Calculated properties

1. 4H-SiC, S atom occupying a C lattice site adjacent to a Ga atom occupying a Si lattice site, 4H, charge 0, S=1/2, C_h and Si_h sites, nearly C1-symmetric: PBEsol on HSE06 geometries (remark: may not be the lowest state of this charge; the cell is far too small for this state; sensitive to the k-mesh) total spin-up minus spin-down population of the C atoms 0.27 electrons, total spin-up minus spin-down population of the Ga atoms 0.00 electrons, total spin-up minus spin-down population of the S atoms 0.02 electrons, total spin-up minus spin-down population of the Si atoms 0.70 electrons
2. diamond (C), substitutional Zn dopant, charge 0, spin 1, approx. C2v: DD-PBE0 on HSE06 geometries total spin-up minus spin-down population of the C atoms 1.75 electrons, total spin-up minus spin-down population of the Zn atoms 0.25 electrons
3. beta-Ga$_2$O$_3$ [C2/m, no. 12], Fe atom occupying a Ga lattice site adjacent to a C atom occupying an O lattice site, charge +3, spin 2, on the Ga site with 6 O at a mean 2.00 Å and the O site with 3 Ga at a mean 1.87 Å, about Cs symmetry: DD-PBE0 on HSE06 geometries total spin-up minus spin-down population of the C atoms 0.00 electrons, total spin-up minus spin-down population of the Fe atoms 3.68 electrons, total spin-up minus spin-down population of the Ga atoms 0.03 electrons, total spin-up minus spin-down population of the O atoms 0.29 electrons
4. HfO2 [Pca21], C on O's site next to a vacancy of O, charge +3, spin 1/2, on the O site with 3 Hf at a mean 2.10 Å and the O site with 4 Hf at a mean 2.18 Å, about C1 symmetry: DD-PBE0 on HSE06 geometries (remark: the electron may be partly the host's own) total spin-up minus spin-down population of the C atoms 0.65 electrons, total spin-up minus spin-down population of the Hf atoms 0.12 electrons, total spin-up minus spin-down population of the O atoms 0.23 electrons